DFT results

| formula | symmetry | case | method | remark | result |
|---|---|---|---|---|---|
| Pd3AuTe8 | C2/m, #12 | neutral missing Te atom (VTe) (site 3 of 3), 36-atom cell | r2SCAN | - | D(E) averaged from about 0.4 eV below to about 0.4 eV above EF 0.479 states/eV per atom |
| MnPt3Sb8 | R-3, #148 | - | PBEsol | not the ground state | D(E) averaged from about 0.4 eV below to about 0.4 eV above EF 0.382 states/eV per atom; electron spin polarization in an energy window around EF -37.31 %; Hill-averaged shear modulus GH 48.95 GPa; polycrystalline Young's modulus (Hill) 126.4 GPa; elastic stiffness c11 162.1 GPa; elastic stiffness c12 64.37 GPa |
| CaPt2AuO6 | C2/m, #12 | - | HSE06 | - | D(E) averaged from about 0.4 eV below to about 0.4 eV above EF 0.189 states/eV per atom |
| La2YNi2B2N3 | I4/mmm, #139 | S substitutional on N (SN) (next to 1 B), 1 in 15 | r2SCAN | - | D(E) averaged from about 0.4 eV below to about 0.4 eV above EF 0.389 states/eV per atom |
| V2W5C2N5 | P3m1, #156 | Ti substitutional on W (Ti_W) (site 3 of 5), 6.67% Ti | PBEsol | - | D(E) averaged from about 0.4 eV below to about 0.4 eV above EF 0.338 states/eV per atom |
| La8Sb2Se5S | Fmmm, #69 | close pair | PBEsol | - | D(E) averaged from about 0.4 eV below to about 0.4 eV above EF 0.565 states/eV per atom; pair interaction energy E_int (negative values indicate attraction) -0.016 eV |
| NbNi35 | P-6m2, #187 | - | PBEsol | - | D(E) averaged from about 0.4 eV below to about 0.4 eV above EF 1.572 states/eV per atom; electron spin polarization in an energy window around EF -61.04 %; maximum local spin moment 0.678 μB |
| Si4GeSn3 | Cmm2, #35 | - | PBEsol | - | D(E) averaged from about 0.4 eV below to about 0.4 eV above EF 0.090 states/eV per atom |
| Zr2Sn | I4/mcm, #140 | neutral missing Sn atom (VSn), 24-atom cell | HSE03 | - | D(E) averaged from about 0.4 eV below to about 0.4 eV above EF 0.540 states/eV per atom |
| TaWV2S8 | P3m1, #156 | neutral W antisite on the vanadium site (W_V) (site 2 of 2), 36-atom cell | MVS | - | D(E) averaged from about 0.4 eV below to about 0.4 eV above EF 0.308 states/eV per atom; electron spin polarization in an energy window around EF -37.65 %; cell spin magnetic moment 6.246 μB; maximum local spin moment 0.952 μB |
| CuSn4 | Ccce, #68 | - | LDA (VWN) | - | D(E) averaged from about 0.4 eV below to about 0.4 eV above EF 0.446 states/eV per atom |
| Zr4N3 | P-1, #2 | Hf substitutional on Zr (HfZr) (5-fold site), 1 in 16 | HISS | - | D(E) averaged from about 0.4 eV below to about 0.4 eV above EF 0.307 states/eV per atom |
| SrAgO2 | P4/mmm, #123 | neutral H in an interstitial position (H_i), 32-atom cell | optB88-vdW | - | D(E) averaged from about 0.4 eV below to about 0.4 eV above EF 0.127 states/eV per atom |
| Chevrel-phase SrMo6Se8 | - | W substitutional on Mo (WMo), 1 in 12 | r2SCAN | - | D(E) averaged from about 0.4 eV below to about 0.4 eV above EF 0.377 states/eV per atom |
| Fe5Co3Pd2 | C2/m | - | r2SCAN | - | D(E) averaged from about 0.4 eV below to about 0.4 eV above EF 0.544 states/eV per atom; electron spin polarization in an energy window around EF -54.88 %; maximum local spin moment 3.103 μB |
| Mg3Rh2PdIn3 | P-62m, #189 | - | PBEsol | - | D(E) averaged from about 0.4 eV below to about 0.4 eV above EF 0.441 states/eV per atom |
| W2MoCrN4 | P-62m, #189 | - | PBEsol | - | D(E) averaged from about 0.4 eV below to about 0.4 eV above EF 0.518 states/eV per atom; electron spin polarization in an energy window around EF 2.53 % |
| B2 PdAl | Pm-3m | Sb substituting for Pd, 1 in 16 | MS-PBEl | - | D(E) averaged from about 0.4 eV below to about 0.4 eV above EF 0.283 states/eV per atom |
| Zr2Cu2Si2AsP | P4mm, #99 | - | optB88-vdW | - | D(E) averaged from about 0.4 eV below to about 0.4 eV above EF 0.196 states/eV per atom |
| Hf4Ti3N7 | R3m, #160 | O substitutional on N (ON) (site 7 of 7), 14.3% O | vdW-DF2 | - | D(E) averaged from about 0.4 eV below to about 0.4 eV above EF 0.404 states/eV per atom |
| A15 Ta3Au | Pm-3n, #223 | Sc substitutional on Ta (ScTa), 16.7% Sc | r²SCAN+SOC | - | D(E) averaged from about 0.4 eV below to about 0.4 eV above EF 0.789 states/eV per atom |
| Hf2Pd | Fd-3m, #227 | neutral missing Hf atom (VHf) (6-fold site), 24-atom cell | HSE06 | - | D(E) averaged from about 0.4 eV below to about 0.4 eV above EF 0.735 states/eV per atom |
| HfZr6N7 | I4/mmm, #139 | C substitutional on N (CN) (site 1 of 4), 7.14% C | HSE06 | - | D(E) averaged from about 0.4 eV below to about 0.4 eV above EF 0.264 states/eV per atom |
| Zr10Ga3Bi3 | P-62m, #189 | neutral missing Ga atom (VGa), 32-atom cell | PBEsol | - | D(E) averaged from about 0.4 eV below to about 0.4 eV above EF 0.776 states/eV per atom |
| TiHf4NbC6 | P3m1, #156 | vanadium substitutional on Hf (site 1 of 4), 1 in 16 | LDA | - | D(E) averaged from about 0.4 eV below to about 0.4 eV above EF 0.231 states/eV per atom |
| Ta3NbC4 | R-3m, #166 | Ti substitutional on Ta (TiTa) (site 3 of 3), 16.7% Ti | AM05 | - | D(E) averaged from about 0.4 eV below to about 0.4 eV above EF 0.322 states/eV per atom |
| BaAuSn3 | I4mm | Cd substituting for Au, 1 in 5 | PBEsol | - | D(E) averaged from about 0.4 eV below to about 0.4 eV above EF 0.329 states/eV per atom |
| Ta3AlC2 | P63/mmc | Hg substituting for Al, 25% Hg | r2SCAN | - | D(E) averaged from about 0.4 eV below to about 0.4 eV above EF 0.284 states/eV per atom |
| Pb3Sn2HgTe6 | Pm | Ga substituting for Pb (site 2 of 3), 1 in 6 | HSE06 | - | D(E) averaged from about 0.4 eV below to about 0.4 eV above EF 0.235 states/eV per atom |
| V-phase Sc2AlSi2 | - | - | LDA | - | D(E) averaged from about 0.4 eV below to about 0.4 eV above EF 0.374 states/eV per atom |
| Ti4GeN2 | Cmcm, #63 | Sn substitutional on Ge (SnGe), 1 in 6 | PBEsol | - | D(E) averaged from about 0.4 eV below to about 0.4 eV above EF 0.495 states/eV per atom |
| VCo3 | Pm-3m, #221 | Pb substitutional on Co (Pb_Co), 1 in 24 | TASK | - | D(E) averaged from about 0.4 eV below to about 0.4 eV above EF 0.849 states/eV per atom |